With DFT (PBEsol), we obtain for the (11-20) face of ordered InAs0.5P0.5 (P3m1) (6.3 Å thin film) a calculated direct gap Eg,dir of 1.373 eV.